DFT results

Cu2OCl2 in Fddd, at 300 K by r2SCAN → median phonon mean free path for heat conduction 19 nm, median speed of heat-carrying phonons 2.3 km/s, median heat-carrier lifetime 7.2 ps
AgHg2AlSe4 in I-42m by r2SCAN+rVV10 and r2SCAN → elastic constant C11 71.2 GPa, elastic constant C12 52.5 GPa, elastic constant C13 51.6 GPa, elastic constant C33 64.0 GPa, elastic constant C44 19.9 GPa, elastic constant C66 21.6 GPa